Computed values

crystal; symmetry; functional; shear modulus [GPa]; elastic modulus (E) [GPa]
Fe₅Ga₆Ni; Cmmm, orthorhombic; r²SCAN; 66; 170